Compound, Symmetry, Method, Result
BeSiN2, Pna2_1, r²SCAN, formation energy from the elements -1.4 eV atom⁻¹
UMg2Rh2, I4/mmm, r²SCAN, density 8.99 g/cm³; decomposition energy (negative if stable) 52 meV/atom; cohesion energy 4.43 eV atom⁻¹; D(EF) 0.51 per eV per atom